Simulation summary

At the r2SCAN+rVV10 level, Mg<sub>2</sub>GeO<sub>4</sub> in #62 shows a calculated energy gap of 4.33 eV. In the lab, Mg2GeO4 (spinel, Fd-3m) shows an optical gap of 5.1 eV (film, spectroscopic ellipsometry).

At the HSE06 hybrid DFT level, Li<sub>2</sub>Mg<sub>2</sub>O<sub>3</sub> in #166 shows a calculated energy gap of 6.52 eV.

According to HSE06 with spin-orbit coupling, LiLu<sub>2</sub>BiO<sub>6</sub> in #14 has a calculated energy gap of 3.73 eV.

At the HSE06 hybrid DFT level, AuTaN<sub>2</sub> in #2 shows a calculated energy gap of 1.18 eV.